Within r2SCAN meta-GGA, LaRhAg2 in I4/mmm is found to have an electric field gradient (EFG) Vzz at silver nuclei of 4.72 ×10²¹ V/m² and a silver electric field gradient (EFG) asymmetry parameter of 0.00.
Within r2SCAN meta-GGA, InNb₄S₈ in P6₃/mmc, no. 194 is found to have an electric field gradient (EFG) Vzz at indium nuclei of -5.25 ×10²¹ V/m², an indium electric field gradient (EFG) asymmetry parameter of 0.00, an In quadrupolar coupling magnitude of 98.1 MHz and a highest NQR transition frequency for In of 16.3 MHz.
FePt₂Rh₅ in I4/mmm, no. 139 was studied in r2SCAN meta-GGA, where its electric field gradient (EFG) Vzz at iron nuclei equals -0.95 ×10²¹ V/m² and its iron electric field gradient (EFG) asymmetry parameter equals 0.00.
AlGa₄Zn in C2/c, no. 15 was studied in r2SCAN meta-GGA, where its electric field gradient (EFG) Vzz at zinc nuclei equals 3.97 ×10²¹ V/m², its zinc electric field gradient (EFG) asymmetry parameter equals 0.49, its Zn quadrupolar coupling magnitude equals 11.7 MHz, its highest NQR transition frequency for Zn equals 3.37 MHz, its electric field gradient (EFG) Vzz at aluminum nuclei equals 1.02 ×10²¹ V/m² and its aluminum electric field gradient (EFG) asymmetry parameter equals 0.52.
Within r2SCAN meta-GGA, BeP₄Si₂Zn in I4̄, no. 82 is found to have an electric field gradient (EFG) Vzz at beryllium nuclei of 0.062 ×10²¹ V/m², a beryllium electric field gradient (EFG) asymmetry parameter of 0.00, a Be quadrupolar coupling magnitude of 0.080 MHz, a highest NQR transition frequency for Be of 0.040 MHz, an electric field gradient (EFG) Vzz at zinc nuclei of 0.124 ×10²¹ V/m² and a zinc electric field gradient (EFG) asymmetry parameter of 0.00.
MoSi2-type Ni₂Ta was studied in r2SCAN meta-GGA, where its electric field gradient (EFG) Vzz at tantalum nuclei equals 3.95 ×10²¹ V/m², its tantalum electric field gradient (EFG) asymmetry parameter equals 0.00, its Ta quadrupolar coupling magnitude equals 303 MHz, its highest NQR transition frequency for Ta equals 64.8 MHz, its electric field gradient (EFG) Vzz at nickel nuclei equals -2.30 ×10²¹ V/m² and its nickel electric field gradient (EFG) asymmetry parameter equals 0.00.
KPO2NH in R-3 was studied in r2SCAN meta-GGA, where its electric field gradient (EFG) Vzz at nitrogen nuclei equals -7.30 ×10²¹ V/m², its nitrogen electric field gradient (EFG) asymmetry parameter equals 0.04, its N quadrupolar coupling magnitude equals 3.61 MHz, its highest NQR transition frequency for N equals 2.74 MHz, its electric field gradient (EFG) Vzz at hydrogen nuclei equals 3.02 ×10²¹ V/m² and its hydrogen electric field gradient (EFG) asymmetry parameter equals 0.15.
C₁₀H₂₂N₄S₂ in P2₁/c, no. 14 was studied in r²SCAN+rVV10, where its electric field gradient (EFG) Vzz at sulfur nuclei equals 21.5 ×10²¹ V/m², its sulfur electric field gradient (EFG) asymmetry parameter equals 0.02, its S quadrupolar coupling magnitude equals 36.0 MHz and its highest NQR transition frequency for S equals 18.0 MHz.
Ge₆Ni₄Sc₅ in Immm, no. 71 was studied in r2SCAN meta-GGA, where its electric field gradient (EFG) Vzz at nickel nuclei equals 3.53 ×10²¹ V/m², its nickel electric field gradient (EFG) asymmetry parameter equals 0.30, its Ni quadrupolar coupling magnitude equals 13.8 MHz and its highest NQR transition frequency for Ni equals 7.02 MHz.
BaCa₂Cu in Cmcm, no. 63 was studied in r2SCAN meta-GGA, where its electric field gradient (EFG) Vzz at barium nuclei equals -5.44 ×10²¹ V/m², its barium electric field gradient (EFG) asymmetry parameter equals 0.91, its Ba quadrupolar coupling magnitude equals 31.0 MHz, its highest NQR transition frequency for Ba equals 17.5 MHz, its electric field gradient (EFG) Vzz at calcium nuclei equals 0.97 ×10²¹ V/m² and its calcium electric field gradient (EFG) asymmetry parameter equals 0.51.
Within r²SCAN+rVV10, Rb2Pa2PuTe6 in C2/m is found to have an electric field gradient (EFG) Vzz at rubidium nuclei of -2.76 ×10²¹ V/m², a rubidium electric field gradient (EFG) asymmetry parameter of 0.13, a Rb quadrupolar coupling magnitude of 8.91 MHz and a highest NQR transition frequency for Rb of 4.47 MHz.
Co₂GaLa in Pmma, no. 51 was studied in r2SCAN meta-GGA, where its electric field gradient (EFG) Vzz at lanthanum nuclei equals 0.87 ×10²¹ V/m², its lanthanum electric field gradient (EFG) asymmetry parameter equals 0.86, its La quadrupolar coupling magnitude equals 4.33 MHz, its highest NQR transition frequency for La equals 0.855 MHz, its electric field gradient (EFG) Vzz at gallium nuclei equals -2.78 ×10²¹ V/m² and its gallium electric field gradient (EFG) asymmetry parameter equals 0.56.